{"compound": "graţianite (MnBi2S4)", "method": "Boltzmann equation in r²SCAN+rVV10", "remark": "without scattering by spins", "ratio of maximum to minimum directional lattice thermal conductivity at 300 K from the Boltzmann transport equation with the r2SCAN functional": 2.32, "smallest principal value of the lattice thermal conductivity tensor at 300 K from the Boltzmann transport equation with r²SCAN [W m-1 K-1]": 0.89, "r²SCAN+rVV10 κl,avg at T = 300 K [W m-1 K-1]": 1.43}
{"compound": "HfAsTe", "space_group": "#71", "method": "Boltzmann equation in r²SCAN", "remark": "without scattering by electrons; metallic, and in good metals electrons carry most of the heat; the lattice part leaves out scattering by electrons, so may be too high", "ratio of maximum to minimum directional lattice thermal conductivity at 300 K from the Boltzmann transport equation with the r2SCAN functional": 1.43, "smallest principal value of the lattice thermal conductivity tensor at 300 K from the Boltzmann transport equation with r²SCAN [W m-1 K-1]": 9.72, "Tr(κL)/3 at 300 K from DFT (r2SCAN) and the Boltzmann transport equation [W m-1 K-1]": 12.31}
{"compound": "PtVO4", "space_group": "I41md", "method": "Boltzmann equation in r²SCAN", "remark": "without scattering by spins", "ratio of maximum to minimum directional lattice thermal conductivity at 300 K from the Boltzmann transport equation with the r2SCAN functional": 1.58, "smallest principal value of the lattice thermal conductivity tensor at 300 K from the Boltzmann transport equation with r²SCAN [W m-1 K-1]": 19.20, "Tr(κL)/3 (r2SCAN, T = 300 K) [W m-1 K-1]": 22.91}
{"compound": "ZnMg2S3", "space_group": "#9", "method": "Boltzmann equation in r²SCAN+rVV10", "ratio of maximum to minimum directional lattice thermal conductivity at 300 K from the Boltzmann transport equation with the r2SCAN functional": 1.20, "smallest principal value of the lattice thermal conductivity tensor at 300 K from the Boltzmann transport equation with r²SCAN [W m-1 K-1]": 11.56, "mean relative phonon linewidth at 300 K (BTE, r2SCAN) [%]": 0.90, "Tr(κL)/3 at 300 K from DFT (r2SCAN) and the Boltzmann transport equation [W m-1 K-1]": 12.75}
{"compound": "GaMnSm3S7", "space_group": "#173", "method": "Boltzmann equation in r²SCAN", "remark": "without scattering by spins", "ratio of maximum to minimum directional lattice thermal conductivity at 300 K from the Boltzmann transport equation with the r2SCAN functional": 1.58, "smallest principal value of the lattice thermal conductivity tensor at 300 K from the Boltzmann transport equation with r²SCAN [W m-1 K-1]": 1.51, "Tr(κL)/3 (r2SCAN, T = 300 K) [W m-1 K-1]": 1.81}
{"compound": "MnLaSbO", "space_group": "#129", "method": "Boltzmann equation in r²SCAN", "remark": "without scattering by spins", "ratio of maximum to minimum directional lattice thermal conductivity at 300 K from the Boltzmann transport equation with the r2SCAN functional": 2.12, "smallest principal value of the lattice thermal conductivity tensor at 300 K from the Boltzmann transport equation with r²SCAN [W m-1 K-1]": 3.52, "Tr(κL)/3 at 300 K from DFT (r2SCAN) and the Boltzmann transport equation [W m-1 K-1]": 6.15}
{"compound": "CuInCr4S8", "space_group": "F-43m", "method": "Boltzmann equation in r²SCAN", "remark": "without scattering by spins", "ratio of maximum to minimum directional lattice thermal conductivity at 300 K from the Boltzmann transport equation with the r2SCAN functional": 1.00, "smallest principal value of the lattice thermal conductivity tensor at 300 K from the Boltzmann transport equation with r²SCAN [W m-1 K-1]": 12.54, "Tr(κL)/3 (r2SCAN, T = 300 K) [W m-1 K-1]": 12.5}
{"compound": "YMoO3", "space_group": "Pnma", "method": "Boltzmann equation in r²SCAN", "remark": "without scattering by spins", "ratio of maximum to minimum directional lattice thermal conductivity at 300 K from the Boltzmann transport equation with the r2SCAN functional": 1.24, "smallest principal value of the lattice thermal conductivity tensor at 300 K from the Boltzmann transport equation with r²SCAN [W m-1 K-1]": 2.63, "Tr(κL)/3 at 300 K from DFT (r2SCAN) and the Boltzmann transport equation [W m-1 K-1]": 2.86, "direction-averaged κL (r2SCAN, 300 K, 20 nm grains) [W m-1 K-1]": 1.98}
{"compound": "stannite CdCu2SiTe4", "space_group": "#121", "method": "Boltzmann equation in r²SCAN", "ratio of maximum to minimum directional lattice thermal conductivity at 300 K from the Boltzmann transport equation with the r2SCAN functional": 1.28, "smallest principal value of the lattice thermal conductivity tensor at 300 K from the Boltzmann transport equation with r²SCAN [W m-1 K-1]": 4.12, "mean relative phonon linewidth at 300 K (BTE, r2SCAN) [%]": 1.51, "Tr(κL)/3 at 300 K from DFT (r2SCAN) and the Boltzmann transport equation [W m-1 K-1]": 4.90}
{"compound": "Ba3Mn2O8", "space_group": "R-3m", "method": "Boltzmann equation in r²SCAN", "remark": "without scattering by spins", "ratio of maximum to minimum directional lattice thermal conductivity at 300 K from the Boltzmann transport equation with the r2SCAN functional": 1.23, "smallest principal value of the lattice thermal conductivity tensor at 300 K from the Boltzmann transport equation with r²SCAN [W m-1 K-1]": 0.93, "Tr(κL)/3 at 300 K from DFT (r2SCAN) and the Boltzmann transport equation [W m-1 K-1]": 1.00, "direction-averaged κL (r2SCAN, 300 K, 50 nm grains) [W m-1 K-1]": 0.9}
{"compound": "Os4CeB4", "space_group": "#86", "method": "Boltzmann equation in r²SCAN", "remark": "without scattering by electrons or spins", "ratio of maximum to minimum directional lattice thermal conductivity at 300 K from the Boltzmann transport equation with the r2SCAN functional": 1.96, "smallest principal value of the lattice thermal conductivity tensor at 300 K from the Boltzmann transport equation with r²SCAN [W m-1 K-1]": 12.12, "Tr(κL)/3 (r2SCAN, T = 300 K) [W m-1 K-1]": 16.0}
{"compound": "MoLuO4", "space_group": "#15", "method": "Boltzmann equation in r²SCAN", "remark": "without scattering by spins", "ratio of maximum to minimum directional lattice thermal conductivity at 300 K from the Boltzmann transport equation with the r2SCAN functional": 1.25, "lattice thermal conductivity along the least conductive direction at 300 K (r2SCAN) [W m-1 K-1]": 4.84, "Tr(κL)/3 at 300 K from DFT (r2SCAN) and the Boltzmann transport equation [W m-1 K-1]": 5.51}
{"compound": "Mn7P6O24", "space_group": "#2", "method": "Boltzmann equation in r²SCAN", "remark": "without scattering by spins", "ratio of maximum to minimum directional lattice thermal conductivity at 300 K from the Boltzmann transport equation with the r2SCAN functional": 1.95, "lattice thermal conductivity along the least conductive direction at 300 K (r2SCAN) [W m-1 K-1]": 0.83, "Tr(κL)/3 at 300 K from DFT (r2SCAN) and the Boltzmann transport equation [W m-1 K-1]": 1.25}
{"compound": "PtY3O", "space_group": "#63", "method": "Boltzmann equation in r²SCAN", "remark": "without scattering by electrons; metallic, and in good metals electrons carry most of the heat; the lattice part leaves out scattering by electrons, so may be too high", "ratio of maximum to minimum directional lattice thermal conductivity at 300 K from the Boltzmann transport equation with the r2SCAN functional": 1.77, "smallest principal value of the lattice thermal conductivity tensor at 300 K from the Boltzmann transport equation with r²SCAN [W m-1 K-1]": 0.96, "Tr(κL)/3 (r2SCAN, T = 300 K) [W m-1 K-1]": 1.4}
{"compound": "ordered MgTe0.5Se0.5", "space_group": "#160", "method": "Boltzmann equation in r²SCAN+rVV10", "ratio of maximum to minimum directional lattice thermal conductivity at 300 K from the Boltzmann transport equation with the r2SCAN functional": 1.25, "smallest principal value of the lattice thermal conductivity tensor at 300 K from the Boltzmann transport equation with r²SCAN [W m-1 K-1]": 10.34, "mode-averaged phonon linewidth normalized by frequency at 300 K in r2SCAN with van der Waals corrections [%]": 0.8, "Tr(κL)/3 at 300 K from DFT (r2SCAN) and the Boltzmann transport equation [W m-1 K-1]": 12.09}
{"compound": "stannite-type HgCu2GeTe4", "method": "Boltzmann equation in r²SCAN+rVV10", "remark": "without scattering by electrons", "ratio of maximum to minimum directional lattice thermal conductivity at 300 K from the Boltzmann transport equation with the r2SCAN functional": 1.33, "smallest principal value of the lattice thermal conductivity tensor at 300 K from the Boltzmann transport equation with r²SCAN [W m-1 K-1]": 2.20, "Tr(κL)/3 at 300 K from DFT (r2SCAN) and the Boltzmann transport equation [W m-1 K-1]": 2.69, "average lattice thermal conductivity at 300 K for a grain size of 20 nm (r2SCAN+rVV10) [W m-1 K-1]": 0.941}